DFT results

We ran HSE06 ΔSCF on r²SCAN geometries on an O atom (neighbours Ga at 1.86 Å (which has 3 O), Zn at 1.99 Å (4 O), In at 2.09 Å (5 O); 2.78 Å from the defect) at an O vacancy (charge 0; the missing O was bonded to 2 Ga and 1 Zn; nearest metals Ga at 1.3 Å, Ga at 1.5 Å, Zn at 3.1 Å, Ga at 3.9 Å and In at 3.9 Å) in underdense amorphous InGaZnO4 of density 5.24 g/cm³ (remark: not checked against measurements; a learned potential made the glass) and found that its O 1s binding energy relative to the average for oxygen in the defect-free film is -0.51 eV.

When an O atom (neighbours Ga at 1.86 Å (which has 4 O), In at 2.13 Å (4 O), In at 2.19 Å (5 O); 1.49 Å from the defect) at an O vacancy (charge +2; the missing O was bonded to 2 In and 1 Ga; nearest metals Ga at 1.8 Å, In at 2.4 Å, In at 2.6 Å, Zn at 3.2 Å and In at 3.5 Å) in a-In–Ga–Zn–O with cation ratio In:Ga:Zn = 5:1:6 is calculated with LAK ΔSCF on r²SCAN geometries (remark: not checked against measurements; a learned potential made the glass; without the cell's charged background, about 0.2 eV higher per unit of positive charge), the O 1s binding energy relative to the average for oxygen in the defect-free film is 0.64 eV.

When an O atom (neighbours Zn at 1.90 Å (which has 4 O), Zn at 2.04 Å (4 O), In at 2.14 Å (5 O), In at 2.39 Å (6 O)) in a-In–Ga–Zn–O with cation ratio In:Ga:Zn = 1:1:2 (defect-free, melt-quenched sample 8) is calculated with r²SCAN ΔSCF (remark: not checked against measurements; a learned potential made the glass), the O 1s binding energy relative to the average for oxygen in the defect-free film is -0.03 eV.

We ran r²SCAN ΔSCF on an O atom (neighbours In at 2.13 Å (which has 5 O), In at 2.21 Å (5 O), In at 2.22 Å (6 O), In at 2.23 Å (6 O)) in amorphous In-Zn mixed oxide with a molar In-to-Zn ratio of 5:1 (defect-free, melt-quenched sample 7) (remark: not checked against measurements; a learned potential made the glass) and found that its O 1s binding energy relative to the average for oxygen in the defect-free film is -0.05 eV.

When an O atom (bonded to 3 Zr at 2.06 to 2.13 Å; 2.6 Å from the defect's centre; 2.1 Å into the amorphous ZrO2 from the interface) at interstitial H (charge -1; 0.4 Å into the amorphous SiO2 from the interface) in a stack of amorphous SiO2 capped with amorphous ZrO2 is calculated with r²SCAN ΔSCF on HSE06 geometries (remark: atoms' shifts narrowly missed their lab check; one small model of the interface; includes a wider rearrangement of the stack), the O 1s binding energy shift relative to the average inside the defect-free amorphous ZrO2 is 0.05 eV.

We ran r²SCAN ΔSCF on HSE06 geometries on an O atom (bonded to 2 Al at 1.82 to 1.88 Å and 1 Ge at 1.86 Å; 2.0 Å from the defect's centre; 1.7 Å into the amorphous Al2O3 from the interface) at a Ge dangling bond (backed by three Ge) with added F (charge 0; 0.1 Å into the amorphous Al2O3 from the interface) in a stack of Al2O3 film on the Ge(001) substrate (remark: atoms' shifts narrowly missed their lab check; one small model of the interface; includes a wider rearrangement of the stack) and found that its O 1s binding energy shift relative to the average inside the defect-free amorphous Al2O3 is -0.19 eV.

We ran HSE06 ΔSCF on r²SCAN+rVV10 geometries on an O atom (bonded to C and Si; one of 2 alike) of intact adsorbed Si(OEt)4 on bare GaAs(110) (coverage 0.74 per nm²) (remark: not checked against measurements) and found that its binding-energy shift ΔE_b of the O 1s photoelectron line from that of O bound to C and Si in gaseous tetraethyl orthosilicate (TEOS) is 0.27 eV.

When an O atom (bonded to C and Al, and to Si of the surface) of intact adsorbed AlMe2(OiPr) on bare α-quartz SiO2(0001), closed by siloxane bridges (0.70 nm⁻² coverage) is calculated with PBEsol ΔSCF on r²SCAN+rVV10 geometries (remark: not checked against measurements), the O 1s core-level shift with respect to O bound to C and Al in gaseous dimethylaluminum isopropoxide is 1.11 eV.

When an O atom (in C8H10O2Ru; bonded to C; the lower in binding energy of 2 such) of the adsorbed product of the step Ru(dmbd)(CO)3 → Ru(dmbd)(CO)2* + CO* (dmbd = 2,3-dimethylbutadiene) on Pt(111) with a quarter monolayer of O adsorbed at fcc hollows in a (2×2) pattern (0.94 nm⁻² coverage) is calculated with RPBE ΔSCF on r²SCAN+rVV10 geometries (remark: not checked against measurements; the program warned about the relaxation's electronic state; the product may have lower forms), the O 1s binding energy plus the adsorbate-free surface's work function, minus the 1s binding energy of O bonded to C in gas-phase Ru(dmbd)(CO)3 is -2.42 eV.

When an O atom (bonded to 2 Si at 1.63 Å with an angle of 135°; 4.0 Å from the defect's centre; 4.5 Å into the amorphous SiO2 from the other interface) at interstitial H (charge +1; 6.7 Å into the amorphous SiO2 from the interface) in a stack of monoclinic HfO2(001) film on an amorphous SiO2 substrate is calculated with HSE06 ΔSCF (remark: atoms' shifts narrowly missed their lab check; one small model of the interface; includes this model's interface dipole), the O 1s binding energy shift with respect to the average peak position within the monoclinic HfO2 without the defect is 2.73 eV.

When an O atom (bonded to 1 O at 1.45 Å and 2 Ga at 2.00 to 2.15 Å; 3.5 Å from the defect's centre; 5.2 Å into the amorphous InGaZnO4 from the interface) at a Ga vacancy with added 2 H (charge +1; 2.1 Å into the amorphous InGaZnO4 from the interface) in a stack of amorphous SiO2 on amorphous InGaZnO4 is calculated with r²SCAN ΔSCF on HSE06 geometries (remark: atoms' shifts narrowly missed their lab check; one small model of the interface; includes a wider rearrangement of the stack; an unsure alignment; atoms move off their sites), the O 1s binding energy shift relative to the average inside the defect-free amorphous InGaZnO4 is 2.70 eV.

When an O atom (neighbours Ga at 1.84 Å (which has 4 O), Ga at 1.86 Å (4 O), Ga at 1.87 Å (3 O); 2.72 Å from the defect) at interstitial H (charge -1; as H on metal; nearest metals Ga at 1.5 Å, Ga at 2.6 Å, Ga at 2.6 Å, Ga at 2.7 Å and Ga at 3.4 Å) in amorphous Ga2O3 is calculated with LAK ΔSCF on r²SCAN geometries (remark: not checked against measurements; a learned potential made the glass; usually not the lowest form at this charge; without the cell's charged background, about 0.2 eV higher per unit of positive charge), the O 1s binding energy relative to the average for oxygen in the defect-free film is 0.08 eV.

We ran r²SCAN ΔSCF on r²SCAN+rVV10 geometries on a surface O atom (bonded to H and 2 La; accepting an H bond from O; level with the adsorbate-free surface's top heavy atom) beside the adsorbed product of the step O-H* + O-AlEt2* → (O)2AlEt* + C2H6 (earlier: AlEt3 monomer binds at O-H and loses Et as C2H6) on hydroxylated hexagonal La2O3(0001) with a surface OH concentration of 10.0 × 10¹⁴ cm⁻² (0.83 nm⁻² coverage) (remark: its lab check passed, but had no case like this; one of several forms of this termination; the surface is metastable, as it has a lower form; the substrate's O line converged slowly; the product may have lower forms; a little less sure, as it converged slowly) and found that its O 1s CLS relative to the substrate component is 2.18 eV and its final-state term of ΔE_B(O 1s) relative to the substrate peak is 1.48 eV.

We ran PBEsol ΔSCF on r²SCAN geometries on an O atom (bonded to 1 C at 1.30 Å, 1 Ti at 2.08 Å and 1 Zr at 2.18 Å; bonded to the added C; 1.7 Å into the monoclinic ZrO2(010) from the electrode's outer plane) at interstitial C (1.3 Å outside the electrode's outer plane) in a stack of monoclinic ZrO2(010) between TiN(001) electrodes with 5.5 more O per nm² (remark: atoms' shifts narrowly missed their lab check; one small model of the interface; the shift's zero is unsure by a few tenths of an eV) and found that its O 1s binding energy minus its mean over atoms 3 to 5.5 Å from the metal in monoclinic ZrO2(010) without the defect is 1.94 eV, its O 1s binding energy shift due to initial-state effects, taking as reference the mean line 3 to 5.5 Å from the metal in the defect-free monoclinic ZrO2(010) film is 1.63 eV and its screening part of the O 1s XPS chemical shift, measured from the mean line position 3–5.5 Å away from the metal in (010)-oriented monoclinic ZrO2 with the defect absent is 0.31 eV.

We ran PBEsol ΔSCF on HSE06 geometries on an O atom (bonded to 2 Si at 1.60 to 1.61 Å with an angle of 135°; 4.0 Å from the defect's centre; 2.3 Å into the amorphous SiO2 from the SiO2/HfO2 interface nearest the channel's lower face) at an O vacancy (charge 0; 2.5 Å into the amorphous SiO2 from the Si/SiO2 interface at the channel's lower face) in a stack of HfO2-on-SiO2 dielectric stack on the (001) surface of silicon (remark: atoms' shifts narrowly missed their lab check; one small model of the interface; atoms move off their sites) and found that its O 1s XPS peak shift on the binding-energy scale, measured from the mean position inside the defect-free amorphous SiO2 covering the top of the channel is 0.12 eV, its initial-state part of the O 1s CLS referenced to the defect-free amorphous SiO2 mean line on the channel's upper face is 0.06 eV and its final-state (core-hole screening) term of the O 1s binding-energy shift relative to the average line in the amorphous SiO2 on the channel's top face without the defect is 0.06 eV.

We ran LAK ΔSCF on r²SCAN geometries on an O atom (neighbours Ga at 1.85 Å (which has 4 O), Zn at 1.90 Å (4 O), Zn at 1.97 Å (4 O); 3.88 Å from the defect) at interstitial H (charge -1; as H on metal; nearest metals Ga at 1.6 Å, Ga at 2.4 Å, Zn at 3.0 Å, Zn at 3.2 Å and Zn at 3.3 Å) in amorphous Ga-Zn mixed oxide with a molar Ga-to-Zn ratio of 1:2 (remark: not checked against measurements; a learned potential made the glass; usually not the lowest form at this charge; includes a lasting rearrangement of the glass; without the cell's charged background, about 0.2 eV higher per unit of positive charge) and found that its O 1s binding energy relative to the average for oxygen in the defect-free film is -0.37 eV.

When Mo_Ti in rutile TiO2 (P42/mnm, No. 136) (charge +2, atom: O with 1 Mo at 1.84 Å and 2 Ti at 2.10 to 2.12 Å, 1.8 Å from the defect) is calculated with PBEsol ΔSCF on r²SCAN geometries (remark: such values missed their lab check), the binding-energy shift of the O 1s photoemission peak from its position in the defect-free material is 0.52 eV.

We ran LAK ΔSCF on r²SCAN geometries on a random atom in amorphous In-Ga oxide (In:Ga = 2:1) (defect-free) (remark: not checked against measurements; a learned potential made the glass) and found that its avg. ΔBE(O 1s) (64 sites, vs. mean O BE of the defect-free film) is 0.03 eV, its O 1s core-level binding energy shift relative to the O average in the defect-free film (minimum over 64 sites) is -0.72 eV, its O 1s binding energy minus its mean over O atoms in the defect-free film, highest of 64 sites is 1.06 eV, its 1σ of the O 1s CLS (N = 64 sites) is 0.42 eV, its O 1s core-level shift (CLS) from the mean O 1s binding energy of the defect-free film, averaged over the 10 sites with 2 In and 1 Ga nearest neighbours is -0.18 eV and its O 1s core-level shift (CLS) from the mean O 1s binding energy of the defect-free film, averaged over the 10 sites with 2 In and 2 Ga nearest neighbours is 0.50 eV.

When an O atom (bonded to 2 Si at 1.65 to 1.68 Å with an angle of 129°; 4.0 Å from the defect's centre; 0.1 Å into the Si from the interface) at a Si vacancy (charge -2; 3.4 Å into the Si from the interface) in a stack of SiO2 on Si(001) (model 3) is calculated with HSE06 ΔSCF (remark: atoms' shifts narrowly missed their lab check; one small model of the interface), the O 1s BE shift vs. the same atom without the defect is -1.27 eV.

We ran r²SCAN ΔSCF on HSE06 geometries on an O atom (bonded to 1 Ga at 1.83 Å and 2 Zn at 1.91 to 1.97 Å; 4.8 Å from the defect's centre; 1.4 Å into the amorphous InGaZnO4 from the interface) at an O vacancy (charge 0; 2.4 Å into the amorphous InGaZnO4 from the interface) in a stack of amorphous HfO2 on amorphous InGaZnO4 (remark: atoms' shifts narrowly missed their lab check; one small model of the interface; includes a wider rearrangement of the stack; atoms move off their sites; not converged with the cell's size) and found that its O 1s BE shift vs. the same atom without the defect is -0.16 eV.

When an O atom (of a hydroxyl; neighbours Zn at 2.09 Å (which has 4 O), In at 2.13 Å (5 O), Zn at 2.22 Å (5 O); H at 1.041 Å; 1.04 Å from the defect) at interstitial H (charge -1; as a hydroxyl; nearest metals Zn at 2.4 Å, Ga at 2.5 Å, In at 2.6 Å, Zn at 2.7 Å and Zn at 2.7 Å) in a-In–Ga–Zn–O with cation ratio In:Ga:Zn = 1:4:1 is calculated with LAK ΔSCF on r²SCAN geometries (remark: a learned potential made the glass; it may ionize in a larger cell; metals trap two of the electrons, and in HSE06 such forms are almost never as stable as charge +1; without the cell's charged background, about 0.2 eV higher per unit of positive charge), the O 1s binding energy relative to the average for oxygen in the defect-free film is -0.23 eV.

We ran PBEsol ΔSCF on r²SCAN geometries on an O atom (bonded to 2 Hf at 2.08 to 2.10 Å and 2 Mo at 2.15 to 2.23 Å; 2.9 Å from the defect's centre; 1.8 Å into the monoclinic HfO2(010) from the electrode's outer plane) at N on O's site (1.4 Å outside the electrode's outer plane) in a stack of Mo(110)/monoclinic HfO2(010)/Mo(110) stack (remark: atoms' shifts narrowly missed their lab check; one small model of the interface) and found that its O 1s BE shift vs. the same atom without the defect is 0.11 eV, its O 1s binding-energy shift excluding final-state screening, vs. the same atom with no defect is 0.11 eV and its core-hole screening contribution to the O 1s shift with respect to the same atom in the absence of the defect is 0.00 eV.

When the Ca_Hf–Al_Hf pair in monoclinic HfO2 (P21/c, No. 14) (charge -3, atom: O with 1 Al at 1.82 Å, 1 Hf at 2.01 Å and 1 Ca at 2.31 Å, 1.8 Å from the defect) is calculated with r²SCAN ΔSCF (remark: such values missed their lab check), the O 1s core-level shift relative to the same site in the perfect crystal is -1.43 eV, the O 1s core-level binding energy shift relative to the average over O sites in the perfect crystal is -1.67 eV, the initial-state component of the oxygen 1s XPS chemical shift, referenced to the same crystallographic site in the defect-free host is -1.60 eV and the core-hole screening component of the oxygen 1s XPS chemical shift vs. the same crystallographic site in the defect-free crystal is 0.17 eV.

We ran PBEsol ΔSCF on r²SCAN geometries on an O atom (bonded to 3 Hf at 2.06 to 2.17 Å; 2.7 Å from the defect's centre; 4.7 Å into the monoclinic HfO2(010) from the electrode's outer plane) at Ti on Hf's site (2.9 Å into the monoclinic HfO2(010) from the electrode's outer plane) in a stack of TiN(001)/m-HfO2(010)/TiN(001) stack with 7.5 extra O atoms per nm² (remark: atoms' shifts narrowly missed their lab check; one small model of the interface; the shift's zero is unsure by a few tenths of an eV) and found that its O 1s binding energy minus its mean over atoms 3 to 5.5 Å from the metal in monoclinic HfO2(010) without the defect is -0.38 eV, its O 1s binding energy shift due to initial-state effects, taking as reference the mean line 3 to 5.5 Å from the metal in the defect-free monoclinic HfO2(010) film is -0.30 eV and its screening part of the O 1s XPS chemical shift, measured from the mean line position 3–5.5 Å away from the metal in (010)-oriented monoclinic HfO2 with the defect absent is -0.08 eV.

When an O atom (bonded to 1 Al at 1.77 Å, 1 Zn at 1.94 Å and 1 In at 2.14 Å; 2.5 Å from the defect's centre; 1.8 Å into the amorphous InGa3Zn2O8 from the interface) at N on O's site with added H (charge 0; 1.0 Å into the amorphous InGa3Zn2O8 from the interface) in a stack of amorphous InGa3Zn2O8 capped with amorphous Al2O3 is calculated with HSE06 ΔSCF (remark: atoms' shifts narrowly missed their lab check; one small model of the interface), the O 1s binding energy shift relative to the average inside the defect-free amorphous InGa3Zn2O8 is -0.68 eV.

When an O atom (bonded to H and C, and to W of the surface) of intact adsorbed CF3COOH on pristine tungsten (110) substrate (0.88 nm⁻² coverage) is calculated with PBEsol ΔSCF on r²SCAN+rVV10 geometries (remark: not checked against measurements), the O 1s BE shift (adsorbate-free surface WF added, ref. O bound to H and C in CF3COOH gas) is -2.81 eV.

We ran HSE06 ΔSCF on r²SCAN geometries on the O atom (of those within 4 Å) whose 1s level changes most at an O vacancy holding one H (charge -1; with two electrons trapped on metals) in amorphous In-Zn oxide (In:Zn = 1:2) (remark: not checked against measurements; a learned potential made the glass; without the cell's charged background, about 0.2 eV higher per unit of positive charge; most sites may ionize in a larger cell; some sites include a lasting rearrangement of the glass; most sites are probably less stable than at charge +1) and found that its O 1s XPS binding-energy shift from the element's average in the defect-free film (mean over the 3 sites 4-fold coordinated by Zn) is -0.16 eV.

When Au on Ti's site in tetragonal SrTiO3 (I4/mcm) (charge -3, atom: O with 1 Ti at 1.86 Å, 1 Au at 1.98 Å and 2 Sr at 2.36 to 2.45 Å, 2.0 Å from the defect) is calculated with HSE06 ΔSCF on r²SCAN geometries (remark: such values missed their lab check), the O 1s core-level shift relative to the same site in the perfect crystal is 0.05 eV and the O 1s core-level binding energy shift relative to the average over O sites in the perfect crystal is 0.05 eV.

When an O atom (of a hydroxyl; neighbours Zn at 1.99 Å (which has 4 O), Zn at 2.01 Å (4 O), Zn at 2.04 Å (4 O); H at 1.028 Å; 1.03 Å from the defect) at interstitial H (charge -1; as a hydroxyl; nearest metals Zn at 2.2 Å, Zn at 2.3 Å, Zn at 2.4 Å, Zn at 2.5 Å and Zn at 2.8 Å) in amorphous Ga-Zn mixed oxide with a molar Ga-to-Zn ratio of 1:1 is calculated with HSE06 ΔSCF on r²SCAN geometries (remark: a learned potential made the glass; metals trap two of the electrons; includes a lasting rearrangement of the glass; without the cell's charged background, about 0.2 eV higher per unit of positive charge), the O 1s binding energy relative to the average for oxygen in the defect-free film is 1.25 eV.

When an O atom (bonded to 2 Si at 1.61 to 1.64 Å with an angle of 159°; 3.1 Å from the defect's centre; 0.7 Å into the amorphous SiO2 from the interface) at a Si dangling bond (backed by two Si and one Ge) (charge 0; spin moment 1 μB; 0.7 Å into the Si0.75Ge0.25 from the interface) in a stack of nitrided SiO2 on Si0.75Ge0.25(110) strained to Si is calculated with r²SCAN ΔSCF on HSE06 geometries (remark: atoms' shifts narrowly missed their lab check; one small model of the interface; the mean of any spin-split line), the O 1s binding energy shift relative to the average inside the defect-free amorphous SiO2 is -0.94 eV.

When an O atom (neighbours Zn at 1.98 Å (which has 4 O), Zn at 2.00 Å (4 O), Zn at 2.03 Å (4 O), Zn at 2.04 Å (4 O)) in amorphous Ga-Zn mixed oxide with a molar Ga-to-Zn ratio of 1:5 (defect-free, melt-quenched sample 4) is calculated with HSE06 ΔSCF on r²SCAN geometries (remark: not checked against measurements; a learned potential made the glass), the O 1s binding energy relative to the average for oxygen in the defect-free film is 0.18 eV.

We ran RPBE ΔSCF on r²SCAN+rVV10 geometries on an O atom (bonded to C and Ge, and to Cu of the surface; O-C 1.42 Å, O-Ge 2.03 Å, O-surface Cu 1.99 Å; one of 2 alike) of intact adsorbed Ge(OMe)4 on pristine copper (111) substrate (1.14 nm⁻² coverage) (remark: not checked against measurements; at best metastable, as a reacted form is lower) and found that its core-level O 1s binding-energy shift (relative to O bonded to C and Ge in gaseous Ge(OMe)4, after adding the adsorbate-free surface's work function) is -2.74 eV.